PBEsol run on BaLaAl2Ge2 in P-3m1, neutral La vacancy, 54-atom cell finished: density of states N(E) averaged over approximately E_F ± 0.4 eV = 0.453 states/eV per atom
HSE06 run on Ni6AuIn4Bi in P-6m2, Cd(In) defect (site 2 of 3), 1 in every 12 substituted finished: density of states N(E) averaged over approximately E_F ± 0.4 eV = 0.361 states/eV per atom
PBEsol run on Ru2PtGa4 in I4/mmm, neutral He(i) defect, 28 atoms per supercell finished: density of states N(E) averaged over approximately E_F ± 0.4 eV = 0.405 states/eV per atom
r2SCAN+SOC run on CaPd2PAs in I4mm, Bi(As) defect, 1 in every 9 substituted finished: density of states N(E) averaged over approximately E_F ± 0.4 eV = 0.386 states/eV per atom
PBEsol run on MgCu2V2O8 in C2/m, Nb substituting for V, 1 in 4 (remark: not the ground state) finished: density of states N(E) averaged over approximately E_F ± 0.4 eV = 0.190 states/eV per atom, degree of spin polarisation around E_F = -54.83 %, net magnetic moment of the simulation cell (spin only) = 3.766 μ_B, largest atomic spin magnetic moment = 0.531 μ_B
PBEsol run on Mn in Fm-3m, Zn substituting for Mn, 1 in 27 finished: density of states N(E) averaged over approximately E_F ± 0.4 eV = 1.349 states/eV per atom
PBEsol run on LaRuIrP2 in P4/nmm, neutral La(i) defect, 30 atoms per supercell finished: density of states N(E) averaged over approximately E_F ± 0.4 eV = 0.387 states/eV per atom
PBEsol run on IrRh5Pt4 in P4/mmm, Au(Rh) defect (site 1 of 3), 5% Au-doped finished: density of states N(E) averaged over approximately E_F ± 0.4 eV = 1.446 states/eV per atom